Computed values

YSc4AlN6 (space group P-3m1, No. 164) by DFT (r2SCAN) => volume 11.4 Å³ per atom
InGaPAs (space group P3m1) by PET-OMAD-S (machine-learned potential) => volume 24.1 Å³ per atom